Within DFT (PBEsol), SnPb5SeTe3S2 (space group Pm, no. 6) is found to have an excess enthalpy over a mechanical mixture of Pm SnPb5SeTe5 and Pm SnPb5SeS5 of 48.12 meV per atom.